Formula; Space group; System; lab value; Method; Bulk modulus K [GPa]
CaNd₂Ta₂N₆; I4/mmm; -; -; r2SCAN; 150
Sr₂Mg₃H₁₀; C2/m; -; -; r2SCAN; 45
zinc-blende manganese monosulfide; -; -; MnS (Fm-3m): bulk modulus = 72 GPa; r2SCAN; 60
Cr3B2; P4/mbm; no spin; -; r2SCAN; 320